Computed values

Compound & System & Method & Remark & Mean O 1s binding energy shift in the initial-state approximation, relative to the same atoms without the defect [eV] \\
\hline
amorphous In-Ga-Zn oxide (In:Ga:Zn = 2:1:3) & 12 O atoms (those within 4 Å of the defect) at an O vacancy (charge 0; the missing O was bonded to 1 In and 2 Zn; nearest metals Zn at 1.2 Å, In at 1.8 Å, Zn at 2.5 Å, Zn at 3.3 Å and Zn at 3.3 Å) & DFT (r2SCAN) & not checked against measurements; a learned potential made the glass & 0.09 \\
amorphous Ga₂O₃ & 12 O atoms (those within 4 Å of the defect) at an O vacancy (charge +2; the missing O was bonded to 4 Ga; nearest metals Ga at 2.0 Å, Ga at 2.1 Å, Ga at 2.5 Å, Ga at 2.7 Å and Ga at 3.1 Å) & DFT (r2SCAN) & not checked against measurements; a learned potential made the glass; without the cell's charged background, about 0.2 eV higher per unit of positive charge & 0.22 \\
gallium zinc oxide (amorphous, 1 Ga per 2 Zn) & 11 O atoms (those within 4 Å of the defect) at an O vacancy (charge 0; the missing O was bonded to 2 Ga and 2 Zn; nearest metals Ga at 1.5 Å, Zn at 1.5 Å, Ga at 1.9 Å, Zn at 2.9 Å and Ga at 3.5 Å) & DFT (r2SCAN) & not checked against measurements; a learned potential made the glass & -0.02 \\
amorphous In-Ga-Zn oxide (In:Ga:Zn = 1:2:1) & 12 O atoms (those within 4 Å of the defect) at an O vacancy holding one H (charge -1; as H on metal; the missing O was bonded to 1 In, 1 Ga and 1 Zn; nearest metals Ga at 1.8 Å, Zn at 2.1 Å, In at 2.6 Å, Zn at 3.0 Å and Ga at 3.2 Å) & DFT (r2SCAN) & not checked against measurements; a learned potential made the glass; it may ionize in a larger cell; metals trap two of the electrons, and in HSE06 such forms are almost never as stable as charge +1; without the cell's charged background, about 0.2 eV higher per unit of positive charge & -0.14 \\
gallium zinc oxide (amorphous, 5 Ga per 1 Zn) & 21 non-hydroxyl O atoms (those within 4 Å of the defect) at an O vacancy holding two H (charge +2; as one H on metal and a hydroxyl; the missing O was bonded to 3 Ga; nearest metals Ga at 1.6 Å, Ga at 2.6 Å, Ga at 3.0 Å, Ga at 3.3 Å and Ga at 3.3 Å) & DFT (r2SCAN) & not checked against measurements; a learned potential made the glass; without the cell's charged background, about 0.2 eV higher per unit of positive charge & 0.25 \\
amorphous Ga-Zn oxide (Ga:Zn = 1:1) & 12 O atoms (those within 4 Å of the defect) at an O vacancy (charge +2; the missing O was bonded to 2 Ga and 1 Zn; nearest metals Zn at 2.0 Å, Ga at 2.2 Å, Ga at 2.9 Å, Zn at 3.3 Å and Ga at 3.5 Å) & DFT (r2SCAN) & not checked against measurements; a learned potential made the glass; without the cell's charged background, about 0.2 eV higher per unit of positive charge & 0.21 \\
indium gallium oxide (amorphous, 3 In per 1 Ga) & 13 O atoms (those within 4 Å of the defect) at an O vacancy (charge +2; the missing O was bonded to 3 In; nearest metals In at 2.4 Å, In at 2.6 Å, In at 2.8 Å, In at 2.8 Å and Ga at 2.9 Å) & DFT (r2SCAN) & not checked against measurements; a learned potential made the glass; without the cell's charged background, about 0.2 eV higher per unit of positive charge & 0.13 \\
amorphous In-Ga-Zn oxide (In:Ga:Zn = 1:4:1) & 12 O atoms (those within 4 Å of the defect) at an O vacancy holding one H (charge +1; as H on metal; the missing O was bonded to 1 In, 2 Ga and 1 Zn; nearest metals Ga at 1.8 Å, Zn at 2.1 Å, Ga at 2.3 Å, In at 2.4 Å and Ga at 3.5 Å) & DFT (r2SCAN) & not checked against measurements; a learned potential made the glass; without the cell's charged background, about 0.2 eV higher per unit of positive charge & 0.20 \\
amorphous oxide with a metal composition of In:Ga:Zn = 4:1:1 & 16 O atoms (those within 4 Å of the defect) at an O vacancy holding two H (charge 0; as two H on metals; the missing O was bonded to 3 In and 1 Zn; nearest metals In at 2.2 Å, Zn at 2.2 Å, In at 2.3 Å, In at 2.5 Å and Ga at 3.2 Å) & DFT (r2SCAN) & not checked against measurements; a learned potential made the glass & -0.01 \\
indium gallium oxide (amorphous, 1 In per 1 Ga) & 11 O atoms (those within 4 Å of the defect) at interstitial H (charge -1; as H on metal; nearest metals In at 1.8 Å, In at 2.0 Å, Ga at 3.1 Å, Ga at 3.5 Å and Ga at 3.7 Å) & DFT (r2SCAN) & not checked against measurements; a learned potential made the glass; usually not the lowest form at this charge; without the cell's charged background, about 0.2 eV higher per unit of positive charge & -0.13 \\
amorphous oxide with a metal composition of In:Ga:Zn = 2:1:2 & 9 non-hydroxyl O atoms (those within 4 Å of the defect) at interstitial H (charge -1; as a hydroxyl; nearest metals Zn at 2.5 Å, In at 2.8 Å, In at 3.0 Å, In at 3.1 Å and Zn at 3.2 Å) & DFT (r2SCAN) & not checked against measurements; a learned potential made the glass; metals trap two of the electrons, and in HSE06 such forms are almost never as stable as charge +1; without the cell's charged background, about 0.2 eV higher per unit of positive charge & -0.04 \\
amorphous oxide with a metal composition of In:Ga:Zn = 5:1:3 & 12 O atoms (those within 4 Å of the defect) at interstitial H (charge -1; as H on metal; nearest metals In at 1.8 Å, In at 2.0 Å, Zn at 2.5 Å, Zn at 2.7 Å and In at 2.9 Å) & DFT (r2SCAN) & not checked against measurements; a learned potential made the glass; usually not the lowest form at this charge; without the cell's charged background, about 0.2 eV higher per unit of positive charge & -0.18 \\
amorphous In-Ga-Zn oxide (In:Ga:Zn = 1:1:2) & 13 non-hydroxyl O atoms (those within 4 Å of the defect) at interstitial H (charge +1; as a hydroxyl; nearest metals Ga at 2.4 Å, Zn at 2.5 Å, Ga at 2.7 Å, Zn at 2.8 Å and In at 2.9 Å) & DFT (r2SCAN) & not checked against measurements; a learned potential made the glass; without the cell's charged background, about 0.2 eV higher per unit of positive charge & 0.19 \\
gallium zinc oxide (amorphous, 1 Ga per 5 Zn) & 11 non-hydroxyl O atoms (those within 4 Å of the defect) at interstitial H (charge -1; as a hydroxyl; nearest metals Zn at 2.3 Å, Zn at 2.4 Å, Zn at 2.6 Å, Ga at 2.6 Å and Zn at 2.6 Å) & DFT (r2SCAN) & not checked against measurements; a learned potential made the glass; metals trap two of the electrons, and in HSE06 such forms are almost never as stable as charge +1; includes a lasting rearrangement of the glass; without the cell's charged background, about 0.2 eV higher per unit of positive charge & -0.05 \\